* HgScAu₂Si₂ (space group P6̄m2, No. 187), ε_biax = +1.5% in the (0001) plane: r2SCAN+SOC atomic volume 19 Å³/atom
* BaLaAg₂Zn₂ (space group P3̄m1, No. 164): DFT-PBEsol atomic volume 25 Å³/atom
* Nb₈NiRu₃ (space group C2/m, No. 12): DFT-r2SCAN atomic volume 16 Å³/atom
* Pd₂Ni₄ZnCd₅ (space group I4/mmm, No. 139), P = 6 GPa: DFT-r2SCAN atomic volume 14 Å³/atom